Calculated properties

According to DFT (PBEsol), a neutral scandium-site vacancy (V_Sc) (site 2 of 4) in Sc4InAlN6 [Cm, no. 8] (36-atom supercell) has a mean outward displacement of first-shell atoms from the defect site of 0.123 angstrom and a max. displacement of host atoms of 0.150 angstrom.